Simulation summary

MgCdSi2P4 in I-4, tetragonal, temperature: 600 K by DFT-r2SCAN → third-order anharmonic force in classically sampled thermal configurations as a percent of the harmonic force 23, Γ_4ph as a percentage of Γ_total for heat-carrying phonons 14, tunnelling contribution as a percentage of thermal conductivity 3
Cu2BeSiSe4 in I-42m, tetragonal, temperature: 600 K by DFT-r2SCAN → third-order anharmonic force in classically sampled thermal configurations as a percent of the harmonic force 27, Γ_4ph as a percentage of Γ_total for heat-carrying phonons 22, tunnelling contribution as a percentage of thermal conductivity 5
CaBiRuO6 in P-31c, trigonal, temperature: 300 K by DFT-r2SCAN → third-order anharmonic force in classically sampled thermal configurations as a percent of the harmonic force 15, Γ_4ph as a percentage of Γ_total for heat-carrying phonons 4, tunnelling contribution as a percentage of thermal conductivity 5
HfFeIrAl in F-43m, at 300 K by DFT-r2SCAN → third-order anharmonic force in classically sampled thermal configurations as a percent of the harmonic force 10, Γ_4ph as a percentage of Γ_total for heat-carrying phonons 4, tunnelling contribution as a percentage of thermal conductivity 0.00
SrMn(PO4)2 in P-3, trigonal, temperature: 300 K by r2SCAN+U → third-order anharmonic force in classically sampled thermal configurations as a percent of the harmonic force 14, Γ_4ph as a percentage of Γ_total for heat-carrying phonons 17, tunnelling contribution as a percentage of thermal conductivity 15
Sc4In2O9 in P-3c1, trigonal, temperature: 600 K by DFT-r2SCAN → third-order anharmonic force in classically sampled thermal configurations as a percent of the harmonic force 22, Γ_4ph as a percentage of Γ_total for heat-carrying phonons 7, tunnelling contribution as a percentage of thermal conductivity 17
Mg2Si2As3P in C2, monoclinic, temperature: 300 K by DFT-r2SCAN → third-order anharmonic force in classically sampled thermal configurations as a percent of the harmonic force 17, Γ_4ph as a percentage of Γ_total for heat-carrying phonons 7, tunnelling contribution as a percentage of thermal conductivity 0.00
perovskite yttrium orthochromite, temperature: 600 K by r2SCAN+U → third-order anharmonic force in classically sampled thermal configurations as a percent of the harmonic force 19, Γ_4ph as a percentage of Γ_total for heat-carrying phonons 10, tunnelling contribution as a percentage of thermal conductivity 12